Zn4Ge4TeSe3 [P3m1] was studied in vdW-DF3-opt2 (remark: doubtful: the cell and its end members may not have kept one structure), where its mixing enthalpy with respect to P3m1 ZnGeTe and P3m1 ZnGeSe equals 7.551 meV atom⁻¹.
Within HSE06, Zn4Ge4Te3Se [P3m1] (remark: doubtful: it includes the strain energy of another functional's geometry) is found to have a mixing enthalpy with respect to P3m1 ZnGeTe and P3m1 ZnGeSe of 6.479 meV atom⁻¹.